At the HSE06+D3(BJ) level, CI2OS [P21/c] (remark: doubtful) shows an electron band mass of 0.98 mₑ.